## TiN (100), bare, H2 adsorbed on a full inhibitor layer of 1-hexyne (bound by BuCCH → C6H9* + ½ H2; 5.6 per nm²), 1.78 nm² cell
r2SCAN+rVV10 results
minimum H(molecule)–Ti(surface) distance: 2.16 Å
maximum H-H bond elongation in the molecule upon adsorption: 3 %
net charge of the adsorbed molecule by Bader charge analysis: -0.01 e